First-principles data

formula, case, functional, remark, result
parallel bilayer of GaSe-type InTe in AbbA BccB stacking, "stacking listed bottom to top, anions in uppercase", DFT-LDA, not checked against measurements, interlayer distance between facing atomic planes 3.065 Å; potential step (top vacuum minus bottom vacuum) -56.1 mV; interlayer shear mode frequency in the rigid-layer approximation 14.2 cm-1; interlayer breathing mode frequency in the rigid-layer approximation 22.6 cm-1; mean on-site electrostatic potential of the top layer with respect to that of the bottom layer -58.8 mV
bilayer of WSiGeN4 (N-Ge-N-W-N-Si-N from the bottom) on WSiGeN4 (N-Si-N-W-N-Ge-N from the bottom) in AbBcBbA BcCaCcB stacking, "stacking listed bottom to top, anions in uppercase", rev-vdW-DF2, not checked against measurements, interlayer distance between facing atomic planes 2.901 Å; potential step (top vacuum minus bottom vacuum) 81.2 mV; interlayer shear mode frequency in the rigid-layer approximation 14.0 cm-1; interlayer breathing mode frequency in the rigid-layer approximation 24.7 cm-1; mean on-site electrostatic potential of the top layer with respect to that of the bottom layer 80.3 mV
bilayer of GaSe-type Ga2SeTe (Se-Ga-Ga-Te from the bottom) on ZrSe2 in AbC AbbA stacking, "site letters run upward, cations lowercase and anions uppercase, layers constrained to equal in-plane lattice constants", DFT-LDA, "not checked against measurements; rough, as the gap is nearly or fully closed", interlayer distance between facing atomic planes 2.857 Å; potential step (top vacuum minus bottom vacuum) 527.8 mV; interlayer shear mode frequency in the rigid-layer approximation 18.8 cm-1; interlayer breathing mode frequency in the rigid-layer approximation 30.9 cm-1
"WSSe/WSSe bilayer (AbA BcB, bottom layer Se-W-S, top layer S-W-Se, both read upward)", "biaxial strain ε = -4%, site order: bottom to top, uppercase = anion", DFT-LDA, not checked against measurements, interlayer distance between facing atomic planes 2.957 Å; potential step (top vacuum minus bottom vacuum) -77.8 mV; interlayer shear mode frequency in the rigid-layer approximation 17.7 cm-1; interlayer breathing mode frequency in the rigid-layer approximation 26.5 cm-1; energy difference between the two topmost valence bands at K 82 meV; mean on-site electrostatic potential of the top layer with respect to that of the bottom layer -74.8 mV
"ZrSSe/SnS2 heterobilayer (top/bottom) in AbC/AcB stacking, upper layer S-Zr-Se bottom to top", "site letters run upward, cations lowercase and anions uppercase, layers constrained to equal in-plane lattice constants", r2SCAN+rVV10, not checked against measurements, interlayer distance between facing atomic planes 3.105 Å; potential step (top vacuum minus bottom vacuum) -17.9 mV; interlayer shear mode frequency in the rigid-layer approximation 14.3 cm-1; interlayer breathing mode frequency in the rigid-layer approximation 32.2 cm-1; electron transfer from the bottom layer to the top layer -1.16 ×10¹² cm⁻²
a bilayer of α-In2Se3-type In2S3 (fourfold side up) on α-In2Se3-type In2S3 (fourfold side down) in AbBcA BaCcB stacking, "at +4% biaxial strain, sites lettered from the bottom, anions in capitals", optB86b-vdW, not checked against measurements, interlayer distance between facing atomic planes 2.787 Å; potential step (top vacuum minus bottom vacuum) -9.2 mV; interlayer shear mode frequency in the rigid-layer approximation 17.8 cm-1; interlayer breathing mode frequency in the rigid-layer approximation 27.0 cm-1; mean on-site electrostatic potential of the top layer with respect to that of the bottom layer -8.6 mV
"MoSSe/MoSSe bilayer (AbA BcB, bottom layer S-Mo-Se, top layer Se-Mo-S, both read upward)", "biaxial strain ε = +4%, site order: bottom to top, uppercase = anion", optB86b-vdW, not checked against measurements; sensitive to the choice of valence shells, interlayer distance between facing atomic planes 3.144 Å
a bilayer of H-WSTe (Te-W-S from the bottom) on H-WSTe (S-W-Te from the bottom) in AbA BaB stacking, "sites lettered from the bottom, anions in capitals", optB86b-vdW, not checked against measurements; sensitive to the choice of valence shells, interlayer distance between facing atomic planes 3.484 Å
a bilayer of ZrSSe (S-Zr-Se from the bottom) in AbC AbC stacking, "sites lettered from the bottom, anions in capitals", rev-vdW-DF2, not checked against measurements; sensitive to the choice of valence shells, interlayer distance between facing atomic planes 2.950 Å
ZrSe2-supported SnSSe layer (Se-Sn-S bottom to top) in AbC AbC registry, "site letters run upward, cations lowercase and anions uppercase, layers constrained to equal in-plane lattice constants", DFT-LDA, "not checked against measurements; rough, as the gap is nearly or fully closed", interlayer distance between facing atomic planes 2.820 Å; potential step (top vacuum minus bottom vacuum) -292.9 mV; interlayer shear mode frequency in the rigid-layer approximation 18.8 cm-1; interlayer breathing mode frequency in the rigid-layer approximation 35.8 cm-1
a bilayer of MoSiGeN4 (N-Si-N-Mo-N-Ge-N from the bottom) on MoSi2N4 in AbBcBbA BaAcAaB stacking, "sites lettered from the bottom, anions in capitals, strained to a common lattice", rev-vdW-DF2, not checked against measurements, interlayer distance between facing atomic planes 2.878 Å; potential step (top vacuum minus bottom vacuum) -572.3 mV; interlayer shear mode frequency in the rigid-layer approximation 24.1 cm-1; interlayer breathing mode frequency in the rigid-layer approximation 32.9 cm-1
α-In2Se3-type Al2Se3 bilayer with AcBbA BcCaB stacking and the fourfold-coordinated cations of both layers next to the interface, "stacking listed bottom to top, anions in uppercase", DFT-LDA, not checked against measurements, interlayer distance between facing atomic planes 3.200 Å; potential step (top vacuum minus bottom vacuum) 7.7 mV; interlayer shear mode frequency in the rigid-layer approximation 13.1 cm-1; interlayer breathing mode frequency in the rigid-layer approximation 25.1 cm-1; mean on-site electrostatic potential of the top layer with respect to that of the bottom layer 3.2 mV
bilayer of BiTeBr (Te-Bi-Br from the bottom) on BiTeBr (Br-Bi-Te from the bottom) in AcB CbA stacking, "stacking listed bottom to top, anions in uppercase", r2SCAN+rVV10, not checked against measurements, interlayer distance between facing atomic planes 3.373 Å; interlayer shear mode frequency in the rigid-layer approximation 10.8 cm-1; interlayer breathing mode frequency in the rigid-layer approximation 22.4 cm-1